Calculated properties

[r²SCAN on HSE06 geometries] m-hafnium(IV) oxide, Ca_Hf–Cuᵢ center, charge +2, spin 1/2, about C1 symmetry, nucleus: Hf with 7 O at 2.05 to 2.21 Å, 3.54 Å from the atom with the most spin, mean of 2 alike: N↑ − N↓ in the atom's Voronoi cell = -0.005 electrons
[PBEsol on HSE06 geometries] monoclinic zirconium(IV) oxide, Ti_Zr–V_O center, charge +1, spin 1/2, on the O site with 3 Zr at a mean 2.09 Å, about C1 symmetry, nucleus: Zr with 6 O at 2.00 to 2.25 Å, 3.59 Å from the atom with the most spin: N↑ − N↓ in the atom's Voronoi cell = 0.055 electrons
[DFT-HSE06] 4H-carborundum, Cl_C–P_Si center, 4H polytype, charge -1, spin 1/2, on the hexagonal site of C and the quasi-cubic site of Si, about C1 symmetry, nucleus: Si with 4 C at 1.88 to 1.89 Å, 2.68 Å from the atom with the most spin: N↑ − N↓ in the atom's Voronoi cell = 0.059 electrons, PAW-sphere s spin population of the atom = 0.003 electrons, l = 1 component of the spin population in the atom's PAW sphere = 0.002 electrons, integrated d spin density inside the atomic PAW sphere = 0.014 electrons
[DFT-HSE06] A-type lanthanum sesquioxide, Al_La–N_O center, charge +2, spin 1/2, on the O site with 4 La at a mean 2.39 Å, about C1 symmetry, nucleus: La with 7 O at 2.32 to 2.78 Å, 3.54 Å from the atom with the most spin: N↑ − N↓ in the atom's Voronoi cell = 0.004 electrons, l = 1 component of the spin population in the atom's PAW sphere = 0.001 electrons, integrated d spin density inside the atomic PAW sphere = 0.001 electrons, f-electron spin density integrated over the atomic PAW sphere = 0.001 electrons
[PBEsol on HSE06 geometries] ordered Hf₀.₅Zr₀.₅O₂ (Pc), Sc_Hf–Si_Hf center, polar orthorhombic phase, Hf and Zr in alternate (001) planes, charge 0, spin 1/2, about C1 symmetry, nucleus: Si with 6 O at 1.76 to 1.88 Å, part of the defect, 1.76 Å from the atom with the most spin (remark: a lower, rearranged state exists): N↑ − N↓ in the atom's Voronoi cell = -0.009 electrons
[DFT-HSE06] diamond cubic Si (Fd-3m), Au on Si's site next to interstitial Na, charge +1, spin 1/2, about Cs symmetry, nucleus: Au with 4 Si at 2.42 to 2.49 Å and 1 Na at 2.68 Å, part of the defect, 2.42 Å from the atom with the most spin (remark: the ground state is unsure): N↑ − N↓ in the atom's Voronoi cell = 0.158 electrons, PAW-sphere s spin population of the atom = -0.003 electrons, l = 1 component of the spin population in the atom's PAW sphere = 0.086 electrons, integrated d spin density inside the atomic PAW sphere = 0.021 electrons